Computed values

Compound; System; Theory; Remark; Shift in the O K-edge absorption threshold with respect to the same atom without the defect [eV]; Defect-induced shift of the same atom's O K-edge absorption centroid [eV]
amorphous Ga-Zn-O with Ga:Zn = 1:2; "O atom (neighbours Zn at 1.97 Å (which has 4 O), Zn at 1.99 Å (4 O), Ga at 2.06 Å (5 O), Zn at 2.11 Å (5 O); 2.62 Å from the defect) at an O vacancy (charge +2; the missing O was bonded to 4 Zn; nearest metals Zn at 2.2 Å, Zn at 2.6 Å, Zn at 3.0 Å, Ga at 3.1 Å and Zn at 3.2 Å)"; LAK with a full core hole on r2SCAN geometries; "such values missed their lab check; a learned potential made the glass"; -0.46; -0.26